DFT results

amorphous SiO2 with 4.1 OH per nm², HfCl4 adsorbed on a full inhibitor layer of trimethoxy(phenyl)silane (bound by SiPh(OMe)3 + H* → SiC8H11O2* + CH4O; 2.1 per nm²), less one molecule per cell,, 1.45 nm² cell, gas at 10 Pa by transition-state theory on optB88-vdW//r2SCAN+rVV10 (remark: not checked against measurements; one patch of a glass that a learned potential made; the reference layer relaxed to a lower form; the slab has a lower form; with estimated vibrations) → lg θ_eq for molecular adsorption at 250 °C, with no reactions considered -0.1
freestanding (101)-oriented HfO2 thin film 8 cation layers thick, cut from the ferroelectric orthorhombic Pca2_1 phase, P_s along c, 2 × (F⁻ adsorbed on the + face, F replacing O on the − face) per cell of area 36 Å² by HSE06 on r2SCAN+rVV10 geometries (remark: not checked against measurements; includes the effect of the field from its faces' net charge; it may have no barrier to the lower form; only metastable) → surface excess energy per unit area, averaged over the top and bottom surfaces and referenced to the crystal and free HF and H2O at 0 K 0.820 J m-2, relative energy ΔE with the bulk m-phase (P21/c) and isolated HF and H2O at 0 K as reference states 305.4 meV per cation, reaction energy ΔE_r of the bare film with HF, releasing H2O, per pair of charges placed on the faces (negative if exothermic) -2.505 eV
clean Au(111) single-crystal surface, ordered monolayer of the phosphonic acid C4H11O3P (R-PO(OH)2 → RPO3H* + ½ H2, R = butyl) by r2SCAN+rVV10 on rev-vdW-DF2 geometries (remark: not checked against measurements; without the herringbone reconstruction; a small difference, which magnifies errors) → reaction energy per additional molecule as coverage goes from 3.43 to 3.92 nm⁻² (negative if favourable) -0.8 eV, reaction energy per additional molecule as coverage goes from 3.92 to 4.58 nm⁻² (negative if favourable) -1.2 eV
Ta [Im-3m], suspended (100)-oriented film, 0.5 nm in thickness,, number of atomic layers: 3, T: 300 K, transport axis: [001] by PBEsol + non-self-consistent spin-orbit coupling on rescaled r2SCAN geometries (remark: not checked against measurements) → width-normalized ballistic conductance 6.32 G₀/nm, specific ballistic conductance G_b/A 0.995 ×10¹⁵ S/m², conductance per unit cross section relative to bulk in the ballistic limit 0.534, conductivity ratio σ/σ_bulk assuming equal, constant relaxation times 0.426
MoO2Cl2-adsorbed hydroxylated bixbyite Y2O3 (111) surface, 3.1 bridging OH groups/nm², molecular adsorption, coverage 0.52 nm⁻² by r2SCAN+rVV10 (remark: not checked against measurements; at best metastable, as a reacted form is lower in r2SCAN+rVV10) → E_ad (negative values indicate attraction to the surface) -3.03 eV
a single Cu adatom on two layers of pseudomorphic Ag on W(110) by r2SCAN+rVV10 (remark: a lower site may have been missed; the added element's arrangement is assumed) → adatom–surface-atom exchange energy -0.353 eV
single Cu adatom on θ-TaN(0001), with a full layer of NH in the places of the next N by r2SCAN+rVV10 (remark: this method missed its lab check on metal adatoms; the program warned about an electronic state; the slab's magnetism may be an artefact; an idealized termination) → adsorption energy referenced to the isolated gas-phase atom (negative if bound) -2.009 eV
wurtzite GaN alloyed with Lu at 33.3% of the cation sites, (0001) film, 0% biaxial strain, one Ga32Lu16N48 SQS by DFT-PBEsol (remark: not checked against measurements) → k_t² 10.2 %